We ran transition-state theory on optB88-vdW//r2SCAN+rVV10 on bis(ethylcyclopentadienyl)ruthenium adsorbed on a full inhibitor layer of aniline (bound by aniline → C6H6N* + ½ H2; 3.9 per nm²), less one molecule per cell, on bare Cu(100) (1.01 nm² cell, gas at 10 Pa) (remark: not checked against measurements; crowded by its periodic images; with estimated vibrations) and found that its log10 of the equilibrium fractional coverage by the intact molecule, ignoring reactions (250 °C) is -4.0.